monoclinic ZrO2(001), bare and reconstructed, recoil ejection of O from the surface, T = 0 K, cell area A = 1.07 nm², outward recoil ⊥ surface, O bound to 3 substrate Zr atoms, height −1.62 Å relative to the topmost atom
functional: r²SCAN
mean length of its O–Zr bonds with the surface prior to the kick: 2.13 Å
initial Bader charge of the O recoil atom: -1.33 e
average Bader charge on the bonded Zr neighbours prior to recoil: 2.60 e